Calculated properties

r²SCAN predicts that lenaite (silver iron sulfide) has a largest spin moment within a sphere of 3.39 μB, a mean spin splitting in the top 1 eV of filled states of 0.028 eV, a mean spin splitting in the bottom 1 eV of empty states of 0.015 eV and a best other order less best altermagnet of 78 meV per magnetic atom.
r2SCAN+U+rVV10 predicts that fluckite CaMn(HAsO$_4$)$_2$·2H$_2$O has a largest spin moment within a sphere of 4.26 μB.
r2SCAN+U predicts that tetragonal Ba$_2$CaCr$_2$O$_6$ (I4/mmm) has a largest spin moment within a sphere of 2.34 μB.
r2SCAN+U+rVV10 gives ordered TiI1.5Br1.5 (#189) a largest spin moment within a sphere of 0.83 μB and a best other order less best altermagnet of -0.4 meV per magnetic atom.
r²SCAN predicts that cubic WCr$_4$Ir (F-43m) has a largest spin moment within a sphere of 0.30 μB, a mean spin splitting in the top 1 eV of filled states of 0.055 eV, a mean spin splitting in the bottom 1 eV of empty states of 0.089 eV and a largest spin polarisation of a current of 15 %.
r2SCAN+U gives KCu2H3P2O8F2 (C2/m) a largest spin moment within a sphere of 0.77 μB, a mean spin splitting in the top 1 eV of filled states of 0.019 eV, a mean spin splitting in the bottom 1 eV of empty states of 0.013 eV and a best other order less best altermagnet of 0.0 meV per magnetic atom.
r²SCAN predicts that orthorhombic MoMn$_2$Ir (Imm2) has a largest spin moment within a sphere of 3.42 μB.
r²SCAN gives Cu2MnSb (P4/mmm) a largest spin moment within a sphere of 3.88 μB.
r²SCAN predicts that monoclinic HfCr$_5$P$_3$ (P2$_1$/m) has a largest spin moment within a sphere of 2.82 μB.
r2SCAN+U gives monoclinic Zn$_3$Fe$_2$(SeO$_3$)$_6$ (P2$_1$/c) a largest spin moment within a sphere of 3.97 μB, a mean spin splitting in the top 1 eV of filled states of 0.014 eV, a mean spin splitting in the bottom 1 eV of empty states of 0.004 eV and a best other order less best altermagnet of -0.1 meV per magnetic atom.
r2SCAN+U predicts that monoclinic NaMn(CO$_3$)(PO$_4$) (P2$_1$) has a largest spin moment within a sphere of 2.70 μB and a best other order less best altermagnet of -0.8 meV per magnetic atom.
r²SCAN predicts that Ti6FeRu (I4/mmm) has a largest spin moment within a sphere of 1.08 μB.
r²SCAN gives Fe2HfSb (Fm-3m) a largest spin moment within a sphere of 1.70 μB.
r²SCAN gives orthorhombic HfFeP (Pnma) a largest spin moment within a sphere of 2.13 μB, a mean spin splitting in the top 1 eV of filled states of 0.080 eV and a mean spin splitting in the bottom 1 eV of empty states of 0.055 eV.
r²SCAN predicts that rhombohedral Zr$_2$NiAl$_3$ (R-3m) has a largest spin moment within a sphere of 0.43 μB.
r2SCAN+rVV10 predicts that monoclinic Rb$_2$Pd$_2$NpTe$_4$ (C2/m) has a largest spin moment within a sphere of 3.49 μB.